[DFT-HSE06] In5Al3P8 in Cm: calculated largest eigenvalue gap in the neighborhood of the Fermi level = 2.137 eV, calculated energy gap between occupied and unoccupied states = 2.137 eV
[PET-MAD-S 1.6 (machine-learned potential)] RuPd3SiGe3 in Pm, No. 6: average volume per atom = 15 Å³ per atom